Computed values

When thermal ALD of Ir on Ir(211) using Ir(CH2CHCH2)3 and H2O (doses: 10 Pa for 2 s then 100 Pa for 10 s, with 5 s purges) is calculated with a mean-field microkinetic model on optB88-vdW//rev-vdW-DF2 (worse than guessing on published processes) (remark: this model missed its lab check; every site acts as a step edge in the model; the precursor already loosens a ligand as it lands; the model has no sink for the precursor's carbon, so any that stays limits growth; self-limited growth; growth that counts as self-limited may still rise with the dose), the net Ir growth per cycle at 300 °C is 26 atoms/nm².